Bi$_{2}$ZnBa$_{2}$ (C2/c, No. 15), substitutional S impurity at the Bi site, substituted fraction x = 1/12 | r²SCAN (remark: doubtful: the result may have an error that comes from the set-up or the analysis) | mean dopant–neighbour distance over the 2 closest atoms: 2.923 Å
cubic TiSrO$_{3}$, substitutional Si impurity at the O site, substituted fraction x = 1/24 | r²SCAN | mean dopant–neighbour distance over the 2 closest atoms: 2.279 Å | relative change in volume per atom: 4.900 %